[rev-vdW-DF2] Al(N(CH3)2)2(iPr-amd) adsorbed on Al-terminated Ni2Al3(10-11), iPr-amd: N,N'-diisopropylacetamidinate: zero-point energy change on adsorption (ΔZPE) = 0.09 eV, Bader net charge Q_ads = -0.75 e, ΔΦ (after minus before adsorption) at one adsorbate per 1.93 nm² = -0.93 eV, top harmonic vibrational frequency of the adsorbed species = 3064 cm-1
[rev-vdW-DF2] SiF4/Mo5Si3(110) (Si-terminated): zero-point energy change on adsorption (ΔZPE) = 0.02 eV, Bader net charge Q_ads = -0.06 e, ΔΦ (after minus before adsorption) at one adsorbate per 1.01 nm² = -0.03 eV, top harmonic vibrational frequency of the adsorbed species = 983 cm-1
[rev-vdW-DF2] AlHCl2 on aluminum-terminated D0₂₃-structured ZrAl3(110): zero-point energy change on adsorption (ΔZPE) = 0.02 eV, Bader net charge Q_ads = -1.27 e, ΔΦ (after minus before adsorption) at one adsorbate per 1.47 nm² = 0.27 eV, top harmonic vibrational frequency of the adsorbed species = 1305 cm-1
[rev-vdW-DF2] RuF5 adsorbed on Al/Ru-terminated RuAl(110): zero-point energy change on adsorption (ΔZPE) = 0 eV, Bader net charge Q_ads = -2.33 e, ΔΦ (after minus before adsorption) at one adsorbate per 1.01 nm² = 1.23 eV, top harmonic vibrational frequency of the adsorbed species = 574 cm-1